Computed values

compound & symmetry & case & functional & substitution energy [eV] \\
\hline
SrSnGeO5 & C2/c, monoclinic & substitutional antimony impurity at the tin site, site fraction 1/4 & PBEsol & 1.8 \\
SrPb3Ti4O12 & Amm2, orthorhombic & substitutional aluminum impurity at the lead site (site 1 of 3), site fraction 1/6 & r²SCAN & -1.3 \\